DFT results

Compound; Symmetry; Method; net magnetization [μ_B/atom]
AgCd3Cl8; C2/m; r2SCAN+rVV10; 0.00
Cu2Pt3O8; P-1; r2SCAN meta-GGA; 0.00
Rb3U2NpO9; P-3m1; r2SCAN meta-GGA; 0.00
CuMnIrO6; C2/c; r2SCAN+U; 0.00
Rb2V3Cl8; C2/m; r2SCAN+U+rVV10; 0.23
Fe3RhPt12; P4/mmm; r2SCAN meta-GGA; 0.06
Mn2H2I7; P1; r2SCAN+U+rVV10; 0.82
Rb3Ac2UTe6; C2/m; r2SCAN+rVV10; 0.25
Na4FeO4; P-1; r2SCAN+U; 0.00
Cs2Tl2MnCl6; C2/m; r2SCAN+U+rVV10; 0.45
CoVTe4; Pmn21; r2SCAN+rVV10; 0.16
InCr4Se8; F-43m; r2SCAN meta-GGA; 0.85
Fe3(SO4)2(OH)5·2H2O; P1; r2SCAN+U+rVV10; 0.00
Hf2SnF11; Ibam; r2SCAN meta-GGA; 0.00
Ce2Zn17; R-3m; r2SCAN meta-GGA; 0.00
MnSbO2At; P21/m; r2SCAN+rVV10; 0.00